Calculated properties

Q: What does HSE06 give for a substitutional phosphorus impurity at the antimony site (5-fold site) in orthorhombic Ir4Sb3SnSr2 (C222, orthorhombic) (1 in 9)?
A: The N(E) within ~0.4 eV of EF is 0.436 states/eV per atom.

Task: estimate the HSE12s result for a (010)-oriented monoclinic Te3Ti2 surface (C2/m, monoclinic) (5.6 Å film) (remark: doubtful).
Answer: electron affinity χ 4.25 eV